DFT results

Crystal  System  Functional  Remark  Total energy relative to AbbA BaaB stacking [meV per unit cell]  Interlayer separation measured between the facing planes of atoms [Å]
AbbA CbbC-stacked GaSe-type In2SSe bilayer, upper layer S-In-In-Se and lower layer Se-In-In-S from the bottom  stacking notation starts at the bottom, capitals mark anions  rev-vdW-DF2  not checked against measurements; sensitive to the choice of valence shells  -4.49  2.838